| Formula | Symmetry | System | Functional | Remark | Result |
|---|---|---|---|---|---|
| OH-terminated amorphous SiO2 (4.1 OH nm⁻²) | - | reaction O-H* + HfCpCl3 → O-HfCl3* + CpH (HfCpCl3 = trichloro(cyclopentadienyl)hafnium) at a full inhibitor layer of bis(dimethylamino)dimethylsilane (bound by SiMe2(NMe2)2 + H* → SiC4H12N* + C2H7N; 2.1 per nm²), 1.45 nm² cell | ωB97M-V//r²SCAN+rVV10 | not checked against measurements; one patch of a glass that a learned potential made; the separated products may be too high; the slab has a lower form | reaction energy (from the separated reactants to the separated products) 0.47 eV |
| bare TiN(100) | - | reaction triazole → C2H2N3* + H* (by N-H scission, with the H going to the surface's N; triazole = 1,2,4-triazole), 1.16 nm² cell, gas at 10 Pa | transition-state theory on rev-vdW-DF2//r²SCAN+rVV10 | this method missed its lab check on sticking probabilities | Arrhenius activation energy of the reaction from the adsorbed state (250 °C) 0.17 eV; log10 of the rate constant of the reaction from the adsorbed state in s⁻¹ (250 °C) 11.3; log10 of the reverse rate constant in s⁻¹ (250 °C) 10.2; log10 of the forward rate per site in s⁻¹, ignoring the reverse reaction (250 °C) 4.4 |
| gaseous Co(CO)2(NO)(PH3) | - | name: dicarbonyl(nitrosyl)(phosphine)cobalt | r²SCAN-D4//ωB97X-D3(BJ) | not checked against measurements; the double hybrid and the other functionals disagree | vertical electron affinity 0.50 eV |
| bare Ru(0001) versus methylated amorphous SiO2 (a model of SiOCH), with 2.8 Si-CH3 and 1.4 OH per nm² | - | initial uptake of (1-ethyl-1,4-cyclohexadiene)(ethylbenzene)ruthenium after the inhibitor (dimethylamino)trimethylsilane (100 Pa; a full layer wherever it stays), precursor at 10 Pa | transition-state theory on rev-vdW-DF2//r²SCAN+rVV10 (no better than guessing on published processes) | this method missed its lab check on sticking probabilities; first steps on ideal surfaces, not a film's selectivity; one patch of a glass that a learned potential made; the limits are for a further step that takes 1 s or no time; the slab may have a lower form; this approach missed its lab check on selectivity; uptake on Ru(0001) is rough; uptake on SiOCH may be too low | lower limit of log10 of the uptake rate on Ru(0001) over that on SiOCH (350 °C) -4.2; upper limit of log10 of the uptake rate on Ru(0001) over that on SiOCH (350 °C) -1.3 |
| low-density amorphous structure of InGaZnO4 at 5.24 grams per cubic centimetre | - | O atom (bonded to 1 In, 1 Ga and 1 Zn at 1.83 to 2.05 Å) (the lower in coupling of 2 such), defect-free, quenched sample 7 | r²SCAN with semicore states | such values missed their lab check; a learned potential made the glass | quadrupole coupling C_Q of ¹⁷O -5.36 MHz |
| clean copper (111) surface | - | reaction HfCp(NMe2)3 → C11H22HfN3* + H* (by C-H scission; HfCp(NMe2)3 = (cyclopentadienyl)tris(dimethylamido)hafnium) at a full inhibitor layer of 2,2,6,6-tetramethyl-3,5-heptanedione (enol) (bound by Hthd → C11H19O2* + ½ H2; 1.3 per nm²), less one molecule per cell,, 1.48 nm² cell, gas at 10 Pa | transition-state theory on rev-vdW-DF2//r²SCAN+rVV10 | not checked against measurements; the inhibitors move aside, over an unknown barrier; with estimated vibrations | Arrhenius activation energy of the reaction from the adsorbed state (250 °C) 0.53 eV; log10 of the rate constant of the reaction from the adsorbed state in s⁻¹ (250 °C) 7.7; log10 of the reaction probability per collision (250 °C) -1.0 |
| NiAl | Pm-3m | Ru on Al's site | RPBE | not checked against measurements | formation energy relative to that of Ru's most stable site (extreme Ni-rich limit, where a native defect costs no energy) 0.84 eV; formation energy relative to that of Ru's most stable site (extreme Al-rich limit, where a native defect costs no energy) 2.65 eV; formation energy relative to that of Ru's most stable site (chemical potentials midway between their two extremes) 1.74 eV |
| CoSi2 film grown by thermal ALD from sequential CoCl2 and Si2H6 exposures, in that order, on Si-terminated CoSi2(111) | - | doses: 10 Pa for 2 s then 100 Pa for 10 s, with 5 s purges | a mean-field microkinetic model on r²SCAN+rVV10//rev-vdW-DF2 (worse than guessing on published processes) | this model missed its lab check; growth from the precursor alone may be false; some by-products' volatility is assumed; saturation is unsure, as dense layers rebuild the surface; unlimited, CVD-like growth from an endless supply of gas; the amount may depend on the film's assumed reach | net Co growth per cycle (300 °C) 38 atoms/nm²; net Si growth per cycle (300 °C) 75 atoms/nm²; net Co growth per cycle (400 °C) 32 atoms/nm²; net Si growth per cycle (400 °C) 65 atoms/nm² |
| Ru(acac)3 adsorbed on Ru(0001) precovered with 0.6 acac per nm² | - | 1.59 nm² cell, acac: acetylacetonate | RPBE//rev-vdW-DF2 | the same calculation in rev-vdW-DF2 missed its lab check on clean surfaces | adsorption energy (negative if bound) 1.34 eV; change in adsorption energy from the clean surface (positive if weaker) 0.28 eV |
| amorphous Al2O3 with 7.2 OH per nm² | - | WCl5 adsorbed on a full inhibitor layer of aniline (bound by aniline + OH* → C6H6N* + H2O; 4.5 per nm²), less one molecule per cell,, 1.11 nm² cell, gas at 10 Pa | transition-state theory on r²SCAN+rVV10 | not checked against measurements; one patch of a glass that a learned potential made; the slab has a lower form; with estimated vibrations | log10 of the equilibrium fractional coverage by the intact molecule, ignoring reactions (400 °C) -8.6 |
| dissociative electron ionisation of an isolated RuCl(NH2) molecule into RuCl⁺, neutral NH2 and 2 outgoing electrons | - | - | r²SCAN-D4//ωB97X-D3(BJ) | not checked against measurements | thermochemical threshold energy at 0 K 11.24 eV |
| a free-standing (010) film of 6 cation layers cut from polar orthorhombic (Pca21) ZrO2 | - | polar axis c, in-plane lattice relaxed, with areas as cut, bare | r²SCAN+rVV10 | not checked against measurements | spacing between cation layers 1 and 2 (counted from the surface, mean of both faces) 2.273 Å; spacing between cation layers 2 and 3 (counted from the surface, mean of both faces) 2.712 Å; spacing between cation layers 3 and 4 (counted from the surface, mean of both faces) 2.337 Å |
| the reaction SiCl2F* → SiCl2* + F* on Si-terminated NiSi2(111) | - | - | optB88-vdW//rev-vdW-DF2 | the same calculation in rev-vdW-DF2 missed its lab check | activation barrier from the adsorbed reactant 1.14 eV |
| initially bare Si(100), with buckled dimers (p(2×2)), after adsorbing 0.8 HCl per nm² | - | reaction HCl(g) → HCl(surface, split or whole), 1.18 nm² cell | rev-vdW-DF2//r²SCAN+rVV10 | r2SCAN+rVV10 missed its lab check on metals | mean reaction energy (from zero up to this coverage) -2.66 eV |
| CCCCHO adsorbed on the Mo (110) facet | - | - | rev-vdW-DF2 | this method missed its lab check | formation energy (against CH4(g), H2O(g) and H2(g)) 3.40 eV |
| CH3CH(CH3)NC(CH3)O(a) → CH3CH(CH2)NC(CH3)O(a) + H(a) on the Co(0001) facet | - | - | harmonic transition-state theory on RPBE//rev-vdW-DF2 | - | log10 of the forward rate constant in s⁻¹ (200 °C) 3.9; log10 of the forward rate constant in s⁻¹ (300 °C) 5.4; log10 of the forward rate constant in s⁻¹ (400 °C) 6.5; log10 of the backward rate constant in s⁻¹ (300 °C, per site at unit coverages) 7.9 |
| cubic metallic rhodium | Fm-3m | freestanding 1.21 nm (110) film, 9 atomic layers, with 9.8 Cl atoms/nm² adsorbed in an ordered layer on the top face, 300 K, current along [1-10] | PBEsol on rescaled r²SCAN geometries | not checked against measurements; functionals differ widely on its moments; the adsorbed atoms are so close that they probably repel and overlap | ballistic conductance per width 25.6 G₀/nm; ballistic conductance per cross-sectional area 1.65 ×10¹⁵ S/m²; ratio to the bulk's ballistic conductance per area 0.708; ratio to the bulk's conductivity (at the same constant relaxation time) 0.521; ratio to the clean film's ballistic conductance (along the same crystal direction) 0.938 |
| H-terminated Ge(100)-(2×1) (one H per dimer atom) | - | etch step (*Ge)2(*GeH)GeH + HF(g) → (*Ge)2GeHF + *GeH2 (HF breaking the Ge-Ge dimer bond), 1.28 nm² cell | r²SCAN+rVV10 | not checked against measurements | adsorption energy before reaction (negative if bound) -0.19 eV; reaction energy (from the separated reactants to the product) -0.34 eV |
| intermediate in the aqueous oxidation of the Si-Si bond of SiF3-SiH3 (a cluster model of silicon) by peracetic acid | - | 3 further explicit waters, etchant at 1 mol/L, multistep oxidation; at this point: adduct | ωB97M-V/SMD//B3LYP-D4 | - | Si-Si Wiberg bond order (bond to the leaving group) 0.86; intrinsic atomic orbital charge on the central Si 1.65 e; intrinsic atomic orbital charge on the leaving Si 0.29 e; Si-O Wiberg bond order (new bond) 0.50 |
| hydrolysis of the Al–Sb bond in the AlSb cluster model Al(OH)2(H2O)-SbH2 by H2O in aqueous solution | - | 3 further explicit waters, in pure water, hydrolysis | PBE0-D3(BJ)/SMD//B3LYP-D4 | this method missed its lab check; includes the metal's uptake of water; the metal may hold too few waters | Gibbs energy of the reactant complex relative to the separated reactants (25 °C) -20.1 kJ/mol; Gibbs energy of the first transition state relative to the separated reactants (Al-Sb breaks, 25 °C) 7.0 kJ/mol; Gibbs energy of the intermediate relative to the separated reactants (with the bond broken and no new group other than water on the metal, 25 °C) -4.8 kJ/mol; Gibbs energy of the second transition state relative to the separated reactants (H transfer, 25 °C) -1.2 kJ/mol; Gibbs energy of the product complex relative to the separated reactants (25 °C) -70.5 kJ/mol |
| bare RuAl (110) substrate | - | N atom (bonded to H and 2 C, and to Ru of the surface) of intact adsorbed HNEtMe, coverage 1.00 per nm² | RPBE ΔSCF on r²SCAN+rVV10 geometries | not checked against measurements | core-level N 1s binding-energy shift (relative to N bonded to H and 2 C in gaseous HNEtMe, after adding the adsorbate-free surface's work function) 0.03 eV |
| single gas-phase pair of neutral Mg and Pt atoms | - | lowest electronic state found, spin-unrestricted | scalar-relativistic LDA | unlike r2SCAN's | net number of unpaired spins (0.5 Å apart) 0.00 |
| a-Si3N4 slab terminated by NH2 (4.3 nm⁻²) and NH (4.3 nm⁻²) | - | reaction [C2H3O2]* + Hf(MeCp)2Me2 → Me* + [C2H3O2]Hf(MeCp)2Me (Hf(MeCp)2Me2 = dimethylbis(methylcyclopentadienyl)hafnium) at a full inhibitor layer of acetic acid (bound by AcOH + NH2* → C2H3O2* + NH3; 4.3 per nm²), less one molecule per cell,, 1.16 nm² cell | r²SCAN+rVV10 | not checked against measurements; from a constrained structure, not a true saddle; its edge-sharing tetrahedra may be unusually reactive; one patch of a glass that a learned potential made; the slab has a lower form | transition-state energy (relative to the separated reactants) 0.77 eV |
| complexation reaction [WO4]²⁻ + C2H5NO2 = [WO3(C2H4NO2)(OH)]²⁻ in water | - | ligand, in any protonation state: glycinate | ωB97M-V/SMD//B3LYP-D4 with no outer waters | not checked against measurements, and ωB97M-V/SMD's mean absolute error on binding constants is 8.1 log units | log10 of the equilibrium constant at 25 °C -0.5; standard Gibbs energy of reaction at 25 °C 3.0 kJ/mol |